m-hafnium oxide, La-on-Hf substitution neighboring a Zr-on-Hf substitution, charge +2, spin 3/2, about C1 symmetry by r2SCAN on HSE06 geometries => summed spin population Σρ(Hf) -0.09 electrons, summed spin population Σρ(La) 0.04 electrons, summed spin population Σρ(O) 3.07 electrons, summed spin population Σρ(Zr) -0.02 electrons